DFT results

WC predicts that CSiGe$_{2}$ (space group Pmn2$_{1}$) (remark: doubtful: it includes the strain energy of another functional's geometry) has an alloy formation enthalpy from the Pmmn parent compounds CSi$_{3}$ and CGe$_{3}$ of 6.211 meV atom⁻¹.